MgAl in P2/m, +1% uniaxial strain along [001], other dimensions held; MEAM (force field); E_strain 0.537 meV per atom; stress along the uniaxial loading direction (positive for tension) 0.857 GPa
ZnBi₂O₆ in P4₂/mnm, +3% biaxial (001) strain at constant perpendicular cell length; LAK; E_strain 18.90 meV per atom; average in-plane stress (tensile positive) 7.174 GPa
Pb2ZrHfO6 in Pmm2, +1% biaxial strain in the (001) plane; DFT-PBEsol; E_strain 2.013 meV per atom; average in-plane stress (tensile positive) 2.514 GPa
TiWO₅ in Amm2, -3% (100) biaxial strain; PET-OMat-S (machine-learned potential); E_strain 38.76 meV per atom; average in-plane stress (tensile positive) -16.66 GPa
GeSi₂N₄ in Cc, under uniaxial strain of -1.6% in the [010] direction; GFN1-xTB (tight binding); E_strain 2.047 meV per atom; stress along the uniaxial loading direction (positive for tension) -3.746 GPa
HfTiTa₂Si₈ in Pm, -3.6% biaxial (001) strain at constant perpendicular cell length; PET-OMAD-S (machine-learned potential); E_strain 51.18 meV per atom; average in-plane stress (tensile positive) -16.98 GPa
ordered Zr₀.₂₅Ti₀.₇₅Si in Pm, -3% (001) biaxial strain; PET-OMat-S (machine-learned potential); E_strain 24.06 meV per atom; average in-plane stress (tensile positive) -8.418 GPa
SnGe in P63mc, +2.4% uniaxial strain along [0001], other dimensions held; GFN1-xTB (tight binding); E_strain 5.818 meV per atom; stress along the uniaxial loading direction (positive for tension) 2.588 GPa
Pb₂TiHfO₆ in Pmm2, -1% (001) biaxial strain; PET-OMat-S (machine-learned potential); E_strain 1.375 meV per atom; average in-plane stress (tensile positive) -1.504 GPa
HgCdSTe in R3m, -0.75% biaxial strain in the (10-10) plane; DFT-PBEsol; E_strain 0.686 meV per atom; average in-plane stress (tensile positive) -0.487 GPa
ZrNbN₂ in Imma, uniaxial ε_[100] = +1%, ε⊥ = 0; PET-OMat-S (machine-learned potential); E_strain 1.404 meV per atom; stress along the uniaxial loading direction (positive for tension) 3.873 GPa
FePI in Pmn2₁, under uniaxial strain of -2% in the [010] direction; DFT-PBEsol; E_strain 2.210 meV per atom; stress along the uniaxial loading direction (positive for tension) -1.964 GPa
HfSn3Se6S2, sheet, -1.5% biaxial strain in its plane; DFT-PBEsol; E_strain 5.139 meV per atom; avg. in-plane σ2D (tension > 0) -1.283 N/m
lead zirconate titanate 50/50 (Pb₂ZrTiO₆) in P4mm, under uniaxial strain of -0.5% in the [110] direction; DFT-PBE; E_strain 0.059 meV per atom; stress along the uniaxial loading direction (positive for tension) -0.461 GPa
ZnZrI₆ in R3, sheared by +1.5% between the [11-20] and [1-100] axes; PET-OMat-S+D3(BJ) (machine-learned potential); E_strain 0.159 meV per atom; tangential stress 0.110 GPa
InBNSb in P3m1, +2.4% biaxial (0001) strain at constant perpendicular cell length; PET-MAD-S 1.6 (machine-learned potential); E_strain 13.92 meV per atom; average in-plane stress (tensile positive) 5.032 GPa
Ge₇Si₅ in P3m1, +3% (10-10) biaxial strain; DFT-PBE; E_strain 19.50 meV per atom; average in-plane stress (tensile positive) 4.493 GPa
TiTaO₄ in Pmn2₁, -1% (100) biaxial strain; PET-OMat-S (machine-learned potential); E_strain 2.394 meV per atom; average in-plane stress (tensile positive) -3.433 GPa
rock salt silver monochloride, uniaxial ε_[110] = +1.5%, ε⊥ = 0; PBEsol+D3; E_strain 0.873 meV per atom; stress along the uniaxial loading direction (positive for tension) 1.141 GPa
CuAu-type Ga₀.₅In₀.₅As, +1% biaxial (001) strain at constant perpendicular cell length; DFT-PBEsol; E_strain 1.987 meV per atom; average in-plane stress (tensile positive) 1.309 GPa
Ba₂TiSnO₆ in P4/mmm, -1.5% (110) biaxial strain; rigid-ion Morse (force field); E_strain 6.391 meV per atom; average in-plane stress (tensile positive) -5.194 GPa
Ge₂SnSiO₈ in Pm, -1% (001) biaxial strain; rigid-ion Morse (force field); E_strain 2.855 meV per atom; average in-plane stress (tensile positive) -4.734 GPa
alpha-BIBO, +2.25% (100) biaxial strain; PET-MAD-S 1.6 (machine-learned potential) (remark: doubtful: it relaxed to a cell whose proportions differ from the given one's by over 8%); E_strain 2.484 meV per atom; average in-plane stress (tensile positive) 1.543 GPa
Pt2ZnCoO4 in P2/m, -3% biaxial strain in the (100) plane, other dimensions held; PET-MAD-S 1.6 (machine-learned potential); E_strain 38.28 meV per atom; average in-plane stress (tensile positive) -20.67 GPa